Computed values

ωB97X-D3(BJ) predicts that gaseous MoOF4⁺ (doublet, cation of: tetrafluorooxomolybdenum) has a Hirshfeld charge on the Mo atom of 1.30 e, a Hirshfeld charge on the O atom of -0.12 e, a least positive Hirshfeld charge on one F atom of -0.10 e, a most positive Hirshfeld charge on one F atom of 0.13 e, a Hirshfeld spin population on the Mo atom of 0.01 and a Hirshfeld spin population on the O atom of 0.00.
RPBE//r2SCAN+rVV10 gives the reaction 1/2 O2(g) → O(surface) on initially bare diamond(100), with symmetric dimers (2×1), after adsorbing 4.0 O per nm² (1.01 nm² cell) (remark: r2SCAN+rVV10 missed its lab check on metals; a rebuilt layer, which a real surface needn't reach; its electronic state is in doubt; r2SCAN+rVV10's magnetism here may be an artefact) a mean reaction energy (from zero up to this coverage) of -2.56 eV and a mean reaction energy (from 1.0 per nm² up to this coverage) of -2.78 eV.